A neutral H interstitial in Cd2Zn2SSe3 (space group P3m1) (32-atom cell, from the pure elements) was studied in DFT (PBEsol), where its formation energy equals 1.92 eV.

Pd_Ru^0 in PdRuV6 (space group Pm-3) (32-atom cell, from the pure elements) was studied in DFT (r2SCAN), where its formation energy equals 0.58 eV.